Computed values

borophosphosilicate glass (Si28B6P4O75, B:P:Si = 3:2:14), reaction B-O + NH3 → B-NH2 + H-O of one molecule with one B-O bond, single site picked for low TS energy, d(B–O) = 1.37 Å, attacked B coordination 3 O, leaving O coordination 1 B + 1 Si, ∠B–O–Si = 144° / r2SCAN on r2SCAN+rVV10 geometries (remark: barely checked against measurements; the glass is a bond-switching model; other bonds change too; probably about 0.2 eV too low, to judge by coupled cluster on molecules; the highest of 3 saddles) / energy of the transition state with respect to the separated reactants (free molecule and glass): 0.64 eV / barrier to reaction from the molecule's energetically most favourable state beside the bond: 0.90 eV
bare Ru(0001) slab, reaction [C4H6O]H* + RuO4 → [C4H6O]ORuO2(OH)* at a full inhibitor layer of butanal (bound by butanal → C4H7O* + ½ H2; 3.8 per nm²), in-plane cell area 1.57 nm² / rev-vdW-DF2//r2SCAN+rVV10 (remark: not checked against measurements; its electronic state is in doubt) / transition-state level, with the zero of energy at the separated reactants: -0.36 eV
amorphous HfO2 with 6.7 OH per nm², reaction O-H* + Ru(tmm)(CO)3 → O-Ru(CO)3(tmm·H)* (Ru(tmm)(CO)3 = tricarbonyl(trimethylenemethane)ruthenium) at a full inhibitor layer of (dimethylamino)trimethylsilane (bound by SiMe3(NMe2) + H* → SiC3H9* + C2H7N; 2.5 per nm²), 1.19 nm² cell / HSE06-D3(BJ)//r2SCAN+rVV10 (remark: not checked against measurements; from a constrained structure, not a true saddle; one patch of a glass that a learned potential made) / transition-state level, with the zero of energy at the separated reactants: 1.52 eV / energy barrier with respect to the adsorbed state: 2.30 eV / inhibitor-induced shift in transition-state energy (inhibited minus uninhibited surface, each at its best site): 1.13 eV
amorphous Si2N2O, reaction Si-O + HF → Si-F + H-O of one molecule with one Si-O bond, at one 1.63 Å bond picked for a low transition state, with the attacked Si bonded to 3 O and 1 N, and the leaving O to 2 Si at an angle of 122° to the bond / rev-vdW-DF2 on r2SCAN+rVV10 geometries (remark: barely checked against measurements; a learned potential made the glass; probably about 0.2 eV too low, to judge by coupled cluster on molecules; the attacked bond doesn't fully break) / energy of the transition state with respect to the separated reactants (free molecule and glass): 0.38 eV / barrier to reaction from the molecule's energetically most favourable state beside the bond: 0.91 eV
SiOCH, modeled as methylated amorphous SiO2 with 2.8 Si-CH3 and 1.4 OH per nm², reaction Ru(tmm)(CO)3 → Ru(tmm)(CO)2* + CO (Ru(tmm)(CO)3 = tricarbonyl(trimethylenemethane)ruthenium) at a full inhibitor layer of HCOOH (bound by HCOOH + OH* → CHO2* + H2O; 1.4 per nm²), less one molecule per cell,, in-plane cell area 1.45 nm² / optB88-vdW//r2SCAN+rVV10 (remark: not checked against measurements; an unconfirmed saddle; one patch of a glass that a learned potential made; the slab may have a lower form) / transition-state level, with the zero of energy at the separated reactants: 1.03 eV / energy barrier with respect to the adsorbed state: 1.71 eV / inhibitor-induced shift in transition-state energy (inhibited minus uninhibited surface, each at its best site): 0.09 eV
a-Al2O3 with a surface OH coverage of 7.2 per nm², reaction O-[C3H9Si]* + MoO2Cl2 → O-MoOCl2(O[C3H9Si])* at a full inhibitor layer of (dimethylamino)trimethylsilane (bound by SiMe3(NMe2) + H* → SiC3H9* + C2H7N; 2.7 per nm²), less one molecule per cell,, in-plane cell area 1.11 nm² / HSE06-D3(BJ)//r2SCAN+rVV10 (remark: not checked against measurements; from a constrained structure, not a true saddle; one patch of a glass that a learned potential made; the slab has a lower form) / transition-state level, with the zero of energy at the separated reactants: 0.14 eV / energy barrier with respect to the adsorbed state: 1.72 eV
a-SiCN:H with 39 at.% H (modeled as Si36N22C28H54), reaction Si-CH3 + CH3OH → Si-OCH3 + CH4 of one molecule with one Si-CH3 bond, averaged over 3 representative bonds / PBE0-D3(BJ) on r2SCAN+rVV10 geometries (remark: barely checked against measurements; the glass is a bond-switching model; probably about 0.2 eV too low, to judge by coupled cluster on molecules) / energy of the transition state with respect to the separated reactants (free molecule and glass): 1.93 eV / barrier to reaction from the molecule's energetically most favourable state beside the bond: 2.53 eV
Cu2O(100) with a bridging OH density of 5.6 nm⁻², as a model of the native oxide on Cu, reaction Ru(EtCp)2 → C14H17Ru* + H* (by C-H scission; Ru(EtCp)2 = bis(ethylcyclopentadienyl)ruthenium) at a full inhibitor layer of butylphosphonic acid (bound by BuPO3H2 + OH* → PC4H10O3* + H2O; 5.6 per nm²), less one molecule per cell,, in-plane cell area 1.43 nm² / r2SCAN+rVV10 (remark: not checked against measurements; a surface atom is drawn up, over an unknown barrier; from a constrained structure, not a true saddle; the reference layer relaxed to a lower form) / transition-state level, with the zero of energy at the separated reactants: 2.76 eV / energy barrier with respect to the adsorbed state: 3.49 eV / inhibitor-induced shift in transition-state energy (inhibited minus uninhibited surface, each at its best site): 2.25 eV
hydrogenated amorphous silicon (a-Si:H) containing 10% hydrogen (H12Si108 supercell), reaction Si-Si + H2 → Si-H + H-Si of one molecule with one Si-Si bond, averaged over 3 representative bonds / rev-vdW-DF2 on r2SCAN+rVV10 geometries (remark: barely checked against measurements; a learned potential made the glass; some cells of the glass have a lower form; probably about 0.2 eV too low, to judge by coupled cluster on molecules) / energy of the transition state with respect to the separated reactants (free molecule and glass): 1.91 eV
bare W(110) slab, reaction Hf(NMe2)4 → Hf(NMe2)3* + NMe2* (Hf(NMe2)4 = tetrakis(dimethylamido)hafnium) at a full inhibitor layer of pyridine (bound by pyridine → C5H4N* + ½ H2; 4.7 per nm²), in-plane cell area 1.48 nm² / rev-vdW-DF2//r2SCAN+rVV10 (remark: not checked against measurements; a higher saddle may lie on the way; an unconfirmed saddle; the inhibitors move aside, over an unknown barrier) / transition-state level, with the zero of energy at the separated reactants: 2.78 eV / energy barrier with respect to the adsorbed state: 3.36 eV / inhibitor-induced shift in transition-state energy (inhibited minus uninhibited surface, each at its best site): 5.78 eV
amorphous Si3N4 surface with 4.3 NH2 nm⁻² and 4.3 NH nm⁻², reaction Mo(CO)6 → MoC6O6(NH2)* (in which the surface's Si-N bond parts, with what it took from the surface in brackets) at a full inhibitor layer of butanoic acid (bound by nPrCOOH + NH2* → C4H7O2* + NH3; 4.3 per nm²), less one molecule per cell,, in-plane cell area 1.16 nm² / rev-vdW-DF2//r2SCAN+rVV10 (remark: not checked against measurements; its edge-sharing tetrahedra may be unusually reactive; one patch of a glass that a learned potential made; the slab has a lower form) / transition-state level, with the zero of energy at the separated reactants: 1.31 eV / energy barrier with respect to the adsorbed state: 1.85 eV / inhibitor-induced shift in transition-state energy (inhibited minus uninhibited surface, each at its best site): 0.28 eV / ΔE_rxn (separated reactants → adsorbed products): -0.13 eV
bare Co(0001) slab, reaction Hf(NMe2)4 → C8H23HfN4* + H* (by C-H scission; Hf(NMe2)4 = tetrakis(dimethylamido)hafnium) at a full inhibitor layer of (dimethylamino)trimethylsilane (bound by SiMe3(NMe2) → SiC5H14N* + ½ H2; 2.0 per nm²), in-plane cell area 1.47 nm² / r2SCAN+rVV10 (remark: not checked against measurements; an unconfirmed saddle; the inhibitors move aside, over an unknown barrier) / transition-state level, with the zero of energy at the separated reactants: 0.13 eV / energy barrier with respect to the adsorbed state: 1.01 eV
bare Cu(111) slab, reaction CoCp2 → C10H9Co* + H* (by C-H scission; CoCp2 = bis(cyclopentadienyl)cobalt) at a full inhibitor layer of aniline (bound by aniline → C6H6N* + ½ H2; 5.4 per nm²), in-plane cell area 1.48 nm² / r2SCAN+rVV10 (remark: not checked against measurements; a structure isn't fully relaxed; a surface atom is drawn up, over an unknown barrier; from a constrained structure, not a true saddle) / transition-state level, with the zero of energy at the separated reactants: 2.48 eV / energy barrier with respect to the adsorbed state: 3.07 eV / inhibitor-induced shift in transition-state energy (inhibited minus uninhibited surface, each at its best site): 2.61 eV
a-SiC:H with 42 at.% H (modeled as Si40C44H60), reaction Si-Si + H2 → Si-H + H-Si of one molecule with one Si-Si bond, averaged over 3 representative bonds / r2SCAN on r2SCAN+rVV10 geometries (remark: barely checked against measurements; the glass is a bond-switching model; probably about 0.2 eV too low, to judge by coupled cluster on molecules; at some sites a higher saddle may lie on the way; at some sites the search may have missed a lower form) / energy of the transition state with respect to the separated reactants (free molecule and glass): 3.09 eV
bare Pt(111) slab, reaction HfCl4 → HfCl3* + Cl* at a full inhibitor layer of 3-hexyne (bound by hexyne → C6H9* + ½ H2; 3.0 per nm²), less one molecule per cell,, in-plane cell area 1.67 nm² / optB88-vdW//r2SCAN+rVV10 (remark: not checked against measurements) / transition-state level, with the zero of energy at the separated reactants: -0.80 eV / energy barrier with respect to the adsorbed state: 0.41 eV / inhibitor-induced shift in transition-state energy (inhibited minus uninhibited surface, each at its best site): 0.43 eV / ΔE_rxn (separated reactants → adsorbed products): -0.84 eV
HfSiO4 in the amorphous state, reaction Hf-O + NH3 → Hf-NH2 + H-O of one molecule with one Hf-O bond, averaged over 3 representative bonds / rev-vdW-DF2 on r2SCAN+rVV10 geometries (remark: barely checked against measurements; a learned potential made the glass; probably about 0.2 eV too low, to judge by coupled cluster on molecules; the search is unsure in glasses with a metal; at some sites the attacked bond doesn't fully break) / energy of the transition state with respect to the separated reactants (free molecule and glass): 1.45 eV
amorphous WO3 slab with a surface OH density of 4.1 per nm², modeling the native oxide on tungsten, reaction O-H* + Ru(tmm)(CO)3 → O-Ru(CO)3(tmm·H)* (Ru(tmm)(CO)3 = tricarbonyl(trimethylenemethane)ruthenium) at a full inhibitor layer of trimethoxy(propyl)silane (bound by Si(nPr)(OMe)3 + H* → SiC5H13O2* + CH4O; 2.0 per nm²), less one molecule per cell,, in-plane cell area 1.46 nm² / rev-vdW-DF2//r2SCAN+rVV10 (remark: not checked against measurements; an unconfirmed saddle; one patch of a glass that a learned potential made) / transition-state level, with the zero of energy at the separated reactants: 0.22 eV / energy barrier with respect to the adsorbed state: 0.97 eV / inhibitor-induced shift in transition-state energy (inhibited minus uninhibited surface, each at its best site): -0.13 eV
amorphous SiOCN with 11 at.% H (Si40O40N18C10H14 model), reaction Si-C + H2 → Si-H + H-C of one molecule with one Si-C bond, site selected for a low-lying product state, Si–C distance 1.98 Å, first shell of 3 O and 1 C for the attacked Si, 2 H and 2 Si for the leaving C, Si–C–neighbor angles 101°, 102°, 140° / rev-vdW-DF2 on r2SCAN+rVV10 geometries (remark: barely checked against measurements; the glass is a bond-switching model; other bonds change too; probably about 0.2 eV too low, to judge by coupled cluster on molecules) / energy of the transition state with respect to the separated reactants (free molecule and glass): 2.15 eV / barrier to reaction from the molecule's energetically most favourable state beside the bond: 2.31 eV
clean (100) surface of TiN, reaction [C4H9S]* + Ru(EtCp)(dmpd) → dmpd* + [C4H9S]Ru(EtCp) (Ru(EtCp)(dmpd) = (2,4-dimethylpentadienyl)(ethylcyclopentadienyl)ruthenium) at a full inhibitor layer of butanethiol (bound by BuSH → C4H9S* + ½ H2; 5.6 per nm²), in-plane cell area 1.78 nm² / r2SCAN+rVV10 (remark: not checked against measurements; from a constrained structure, not a true saddle; the reference layer relaxed to a lower form) / transition-state level, with the zero of energy at the separated reactants: 8.04 eV / energy barrier with respect to the adsorbed state: 8.50 eV
Si27C18O45H54 supercell representing low-k OSG (SiCOH) with 2 terminal methyls per 3 Si, reaction Si-CH3 + HCl → Si-Cl + CH4 of one molecule with one Si-CH3 bond, for one representative 1.84 Å Si–C bond, attacked Si coordinated by 3 O and 1 C, leaving C by 3 H and 1 Si, at 107°, 112° and 113° to the breaking bond / rev-vdW-DF2 on r2SCAN+rVV10 geometries (remark: barely checked against measurements; the glass is a bond-switching model; probably about 0.2 eV too low, to judge by coupled cluster on molecules) / energy of the transition state with respect to the separated reactants (free molecule and glass): 1.63 eV / barrier to reaction from the molecule's energetically most favourable state beside the bond: 1.57 eV
bare TiSi2(001) in the C54 phase, reaction Ru(tmm)(CO)3 → Ru(CO)3* + tmm* (Ru(tmm)(CO)3 = tricarbonyl(trimethylenemethane)ruthenium) at a full inhibitor layer of butanethiol (bound by BuSH → C4H9S* + H*; 5.1 per nm²), less one molecule per cell,, in-plane cell area 1.57 nm² / r2SCAN+rVV10 (remark: not checked against measurements; from a constrained structure, not a true saddle; the slab has a lower form) / transition-state level, with the zero of energy at the separated reactants: 3.25 eV / energy barrier with respect to the adsorbed state: 3.73 eV / inhibitor-induced shift in transition-state energy (inhibited minus uninhibited surface, each at its best site): 5.96 eV
a-TiO2 with a surface OH coverage of 4.1 per nm², reaction [C4H10O3P]H* + HfCl4 → [C4H10O3P]HfCl3* + HCl at a full inhibitor layer of butylphosphonic acid (bound by BuPO3H2 + OH* → PC4H10O3* + H2O; 3.4 per nm²), in-plane cell area 1.46 nm² / rev-vdW-DF2//r2SCAN+rVV10 (remark: not checked against measurements; an unconfirmed saddle; one patch of a glass that a learned potential made) / transition-state level, with the zero of energy at the separated reactants: -0.47 eV / energy barrier with respect to the adsorbed state: 0.82 eV
a-SiCN:H with 21 at.% H (modeled as Si46N32C26H28), reaction Si-H + NH3 → Si-NH2 + H2 of one molecule with one Si-H bond, attack at Si bearing 1 H and 3 N, leaving H attached to 1 Si, at one 1.49 Å bond selected for a low-energy TS / PBE0-D3(BJ) on r2SCAN+rVV10 geometries (remark: barely checked against measurements; the glass is a bond-switching model; other bonds change too; this glass's gap and easiest reactions may be those of defects; probably about 0.2 eV too low, to judge by coupled cluster on molecules; the highest of 2 saddles) / energy of the transition state with respect to the separated reactants (free molecule and glass): 0.47 eV / barrier to reaction from the molecule's energetically most favourable state beside the bond: 1.01 eV
phosphosilicate glass (PSG) with P:Si = 1:8 (Si32P4O74 model), reaction P-O + H2O → P-OH + H-O of one molecule with one P-O bond, one representative 1.57 Å P–O bond in a 132° P–O–Si linkage, with 4 O ligands on the attacked P and 1 P and 1 Si on the leaving O / r2SCAN+rVV10 (remark: barely checked against measurements; the glass is a bond-switching model; probably about 0.2 eV too low, to judge by coupled cluster on molecules; the highest of 2 saddles; the H passes by way of another atom; a higher saddle may lie on the way) / energy of the transition state with respect to the separated reactants (free molecule and glass): 1.47 eV / barrier to reaction from the molecule's energetically most favourable state beside the bond: 2.15 eV